Simulation summary

CsCl-type LiHg [Pm-3m] (+0.75% uniaxial strain along [110]) was studied in DFT-PBEsol, where its lowest optical phonon at the zone centre (negative if imaginary) equals 277.3 cm⁻¹.

TiSiO4 [P2] was studied in rigid-ion Morse (force field), where its lowest optical phonon at the zone centre (negative if imaginary) equals 31.95 cm⁻¹.

trigonal C1 Nb3 S2 [P-3m1, #164] was studied in MACE-MPA-0 (machine-learned potential), where its lowest optical phonon at the zone centre (negative if imaginary) equals 36.84 cm⁻¹.

Within DFT-r2SCAN, trigonal lanthanum yttriate (LaYO3) [P-3m1, #164] ((10-10) biaxial strain, ε = -0.5%) is found to have a lowest optical phonon at the zone centre (negative if imaginary) of 72.13 cm⁻¹.

Within DFT (LDA), moncheite (platinum ditelluride) is found to have a lowest optical phonon at the zone centre (negative if imaginary) of 100.9 cm⁻¹.

PtZnGa2 [P-3m1] was studied in PET-OMAD-S (machine-learned potential), where its lowest optical phonon at the zone centre (negative if imaginary) equals 83.95 cm⁻¹.

monoclinic Ti1 W1 [P2_1/m, #11] was studied in EAM (force field), where its lowest optical phonon at the zone centre (negative if imaginary) equals 98.24 cm⁻¹.

Within DFT-PBE, a two-dimensional (2D) nanosheet of zinc(II) chloride (ZnCl2) is found to have a lowest optical phonon at the zone centre (negative if imaginary) of 111.7 cm⁻¹.

LuCu2InO4 [P-3m1] was studied in DFT-PBE, where its lowest optical phonon at the zone centre (negative if imaginary) equals 33.64 cm⁻¹.

Within DFT-PBE, AgLiClBr [P3m1] (+3% biaxial strain in the (10-10) plane) is found to have a lowest optical phonon at the zone centre (negative if imaginary) of 40.89 cm⁻¹.

Within DFT (LDA), rhombohedral Pb1 Se2 Sn1 [R-3m, #166] is found to have a lowest optical phonon at the zone centre (negative if imaginary) of 28.52 cm⁻¹.

wurtzite CdO [P63mc] was studied in DFT-r2SCAN, where its lowest optical phonon at the zone centre (negative if imaginary) equals 57.67 cm⁻¹.

tetragonal Ag1 Al3 [P4/mmm, #123] ((001) biaxial strain, ε = -2%) was studied in PET-OMAD-S (machine-learned potential), where its lowest optical phonon at the zone centre (negative if imaginary) equals 81.48 cm⁻¹.

Within PET-MAD-S 1.6 (machine-learned potential), W3MoGeSi7 [Pmm2] is found to have a lowest optical phonon at the zone centre (negative if imaginary) of 128.6 cm⁻¹.

Within PET-MAD-S 1.6 (machine-learned potential), orthorhombic Cd1 S2 Zn1 [Pmc2_1, #26] is found to have a lowest optical phonon at the zone centre (negative if imaginary) of 45.66 cm⁻¹.

trigonal Al1 As1 Ga1 Sb1 [P3m1, #156] ((0001) biaxial strain, ε = +1%) was studied in DFT-PBEsol, where its lowest optical phonon at the zone centre (negative if imaginary) equals 48.09 cm⁻¹.

Within SevenNet-l3i5 (machine-learned potential), monoclinic Cd2 Se2 Te3 Zn3 [Cm, #8] is found to have a lowest optical phonon at the zone centre (negative if imaginary) of 35.30 cm⁻¹.

Within MACE-MPA-0 (machine-learned potential), Pb2HfTaO6 [Fm-3m] is found to have a lowest optical phonon at the zone centre (negative if imaginary) of -91.19 cm⁻¹.

Within DFT-PBEsol, Bi2O2S [I4/mmm] (on the lattice of Bi2O2Se) is found to have a lowest optical phonon at the zone centre (negative if imaginary) of -53.52 cm⁻¹.

Within MACE-MPA-0 (machine-learned potential), Ti6CoCu [P-6m2] is found to have a lowest optical phonon at the zone centre (negative if imaginary) of -116.3 cm⁻¹.

Within PET-MAD-S 1.6 (machine-learned potential), orthorhombic Al1 In3 P3 Sb1 [Amm2, #38] is found to have a lowest optical phonon at the zone centre (negative if imaginary) of 45.74 cm⁻¹.

perovskite caesium calcium fluoride was studied in PET-OMat-S (machine-learned potential), where its lowest optical phonon at the zone centre (negative if imaginary) equals 85.73 cm⁻¹.

tetragonal Ag1 Hf2 [I4/mmm, #139] was studied in DFT-r2SCAN, where its lowest optical phonon at the zone centre (negative if imaginary) equals 106.9 cm⁻¹.

rhombohedral tetraaluminium tricarbide ((11-20) biaxial strain, ε = +1.5%) was studied in DFT-PBEsol, where its lowest optical phonon at the zone centre (negative if imaginary) equals 166.6 cm⁻¹, its mean electronic relative permittivity equals 8.239 and its long-wavelength refractive index (mean over directions) equals 2.870. In the lab, unstrained Al4C3 (hexagonal, R-3m) shows a refractive index of 2.7 (at 589 nm).

Within MACE-MPA-0 (machine-learned potential), tetragonal Ge1 Mg1 O6 Y2 [P4/mmm, #123] is found to have a lowest optical phonon at the zone centre (negative if imaginary) of -124.6 cm⁻¹.

Within PET-OMat-S (machine-learned potential), SnO2 [P6222] is found to have a lowest optical phonon at the zone centre (negative if imaginary) of -134.5 cm⁻¹.

Within DFT (LDA), NaAuTe [P4/nmm] is found to have a lowest optical phonon at the zone centre (negative if imaginary) of 14.16 cm⁻¹.

rhombohedral Mg1 O2 Zn1 [R-3m, #166] ((0001) biaxial strain, ε = -0.75%) was studied in rigid-ion Morse (force field), where its lowest optical phonon at the zone centre (negative if imaginary) equals 201.6 cm⁻¹.

monoclinic Cl1 H2 N1 Na2 [Pm, #6] was studied in PET-OMat-S (machine-learned potential), where its lowest optical phonon at the zone centre (negative if imaginary) equals -2478 cm⁻¹.

monoclinic zinc tin trioxide (ZnSnO3) [P2/c, #13] ((001) biaxial strain, ε = -2%) was studied in MACE-MPA-0+D3(BJ) (machine-learned potential), where its lowest optical phonon at the zone centre (negative if imaginary) equals 37.75 cm⁻¹.

orthorhombic O4 Ti1 W1 [Cmmm, #65] was studied in PET-MAD-S 1.6 (machine-learned potential), where its lowest optical phonon at the zone centre (negative if imaginary) equals 108.6 cm⁻¹.

trigonal S10 Sn4 Ti1 [P-3m1, #164] was studied in MACE-MPA-0+D3(BJ) (machine-learned potential), where its lowest optical phonon at the zone centre (negative if imaginary) equals 18.20 cm⁻¹.